Computed values

Compound  Case  Method  Remark  log10 of the uptake rate ratio of Ru(0001) to HfO2 at 150 °C  log10 of the uptake rate ratio of Ru(0001) to HfO2 at 250 °C  log10 of the uptake rate ratio of Ru(0001) to HfO2 at 350 °C
bare Ru(0001) as against amorphous HfO2 with 6.7 × 10¹⁴ OH/cm²  initial uptake of (cyclopentadienyl)tris(dimethylamido)hafnium after the inhibitor 3-hexyne (100 Pa; a full layer wherever it stays), 10 Pa precursor partial pressure  transition-state theory on optB88-vdW//r2SCAN+rVV10 (no better than guessing on published processes)  r2SCAN+rVV10 missed its lab check on sticking probabilities; first steps on ideal surfaces, not a film's selectivity; one patch of a glass that a learned potential made; this approach missed its lab check on selectivity; uptake on Ru(0001) is rough  -21.7  -19.6  -18.2